DFT results

[HSE06] 2H-WS2 (space group P63/mmc), Rh on W's site (remark: less sure for a partly filled d or f shell; a charge may not be stable; a lower state may be missing): transition level above valence band (-1/-2) = 1.55 eV, transition level below conduction band (-1/-2) = 0.04 eV
[HSE06] α-GeTe (space group R3m), Ta on Ge's site (remark: spin-orbit coupling matters here, and is left out; less sure for a partly filled d or f shell; this method missed its lab check): transition level above valence band (+1/0) = 0.29 eV, transition level below conduction band (+1/0) = 0.44 eV
[r2SCAN] o-hafnium oxide (space group #29), Al–vacancy complex (Al_Hf–Va_O), lowest-energy configuration for each charge state (remark: not checked against measurements): transition level above valence band (0/-1) = 3.66 eV, pressure coefficient of the transition level's height above the valence band (0/-1) = 7 meV/GPa, pressure coefficient of the transition level's depth below the conduction band (0/-1) = 4 meV/GPa
[DD-r2SCAN] beta-Ga2O3 (space group C2/m), P on O's site, in its lowest form at each charge (remark: its two charges lie on unlike sites or axes; not checked against measurements): transition level above valence band (+1/-1) = 3.86 eV, pressure coefficient of the transition level's height above the valence band (+1/-1) = -2 meV/GPa, pressure coefficient of the transition level's depth below the conduction band (+1/-1) = 47 meV/GPa
[HISS] diamond cubic silicon (space group #227), Nb interstitial, total magnetization (μB): 3 for q = +2, 2 for q = +1 (remark: this method missed its lab check): transition level above valence band (+2/+1) = 0.44 eV, transition level below conduction band (+2/+1) = 0.98 eV [expt.: Si (Fd-3m): defect level above the valence band 0.18 eV (single crystal, for Nb, double donor, interstitial, DLTS)]
[r2SCAN+rVV10 with HSE06 band edges] 2H-MoSe2 (space group P63/mmc), In on Mo's site (remark: not converged with the cell's size; a charge may not be stable; this method missed its lab check): transition level above valence band (+1/0) = 0.03 eV, transition level below conduction band (+1/0) = 1.36 eV
[HSE06] zinc-blende cadmium sulfide, Sb substituting for S (remark: not checked against measurements): transition level above valence band (+3/+1) = 0.46 eV, transition level below conduction band (+3/+1) = 1.64 eV, transition level above valence band (+1/0) = 0.82 eV, transition level below conduction band (+1/0) = 1.29 eV, transition level above valence band (0/-1) = 1.28 eV, transition level below conduction band (0/-1) = 0.83 eV
[r2SCAN+rVV10+SOC] single S adatom on a freestanding 1T-ZrS2 monolayer (remark: one charge is never the lowest in HSE06 (negative U); such values missed their lab check): transition level above valence band (0/-1) = 2.05 eV, transition level below conduction band (0/-1) = -0.56 eV, transition level relative to the vacuum level (0/-1) = -4.71 eV, transition level above valence band (-1/-2) = 1.09 eV, transition level below conduction band (-1/-2) = 0.40 eV, transition level relative to the vacuum level (-1/-2) = -5.66 eV
[r2SCAN] interstitial oxygen in amorphous indium gallium oxide (In:Ga = 1:5), where, in charge state 0, a peroxide bond joins an O lying 1.85 and 2.34 Å from two Ga atoms to an O lying 1.96 Å from Ga and 2.18 Å from In (remark: a learned potential made the glass; not checked against measurements, and a related check on crystals missed; one site in one model; includes a lasting rearrangement of the glass): transition level above valence band (0/-2) = 0.86 eV
[r2SCAN+rVV10 on r2SCAN geometries] single In interstitial in low-density amorphous SiO2, mean of per-cell minimum-energy sites (remark: not checked against measurements; the glass is a bond-switching model): transition level above valence band (+1/0) = 4.79 eV
[DD-RSH-CAM] 4H-silicon carbide, Ga substituting for C, 2b site, CN = 4 (Si), d_avg = 1.88 Å (remark: a charge may not be stable; this method missed its lab check): transition level above valence band (+3/+2) = 0.16 eV, transition level below conduction band (+3/+2) = 3.18 eV
[HSE06 + a hydrogenic model with r2SCAN's band mass] rutile germanium dioxide, P interstitial (remark: a lower state may be missing; the host's gap may be too narrow; this method missed its lab check): transition level above valence band (+3/+2) = 3.61 eV, transition level below conduction band (+3/+2) = 0.20 eV, transition level above valence band (+2/+1) = 3.72 eV, transition level below conduction band (+2/+1) = 0.09 eV, transition level above valence band (+1/0) = 3.78 eV, transition level below conduction band (+1/0) = 0.02 eV
[HSE06] rhombohedral YOF (space group R-3m), Si on F's site (remark: the host's gap may be too narrow): transition level above valence band (0/-1) = 5.09 eV, transition level below conduction band (0/-1) = 1.54 eV
[HSE06] HfSiO4 (space group I41/amd), interstitial Mo (remark: a lower state may be missing; less sure for a partly filled d or f shell; the host's gap may be too narrow; this method missed its lab check): transition level above valence band (+5/+3) = 2.00 eV, transition level below conduction band (+5/+3) = 5.22 eV, transition level above valence band (+3/+2) = 2.98 eV, transition level below conduction band (+3/+2) = 4.24 eV, transition level above valence band (+2/+1) = 4.16 eV, transition level below conduction band (+2/+1) = 3.06 eV
[r2SCAN+rVV10+SOC] vacancy of Sn beside a vacancy of S in free-standing monolayer 1T-SnS2 (remark: one charge is never the lowest in HSE06 (negative U); such values missed their lab check): transition level above valence band (+2/+1) = 0.72 eV, transition level below conduction band (+2/+1) = 1.23 eV, transition level relative to the vacuum level (+2/+1) = -6.39 eV, transition level above valence band (+1/0) = 0.61 eV, transition level below conduction band (+1/0) = 1.34 eV, transition level relative to the vacuum level (+1/0) = -6.50 eV
[r2SCAN] O interstitial in low-density amorphous InGaZnO4 (5.53 g/cm³), site that forms a peroxide in charge state 0, with O–In bond lengths of 2.29 and 2.29 Å for one O and 2.12, 2.22 and 2.31 Å for the other (remark: a learned potential made the glass; not checked against measurements, and a related check on crystals missed; one site in one model): transition level above valence band (0/-2) = 0.25 eV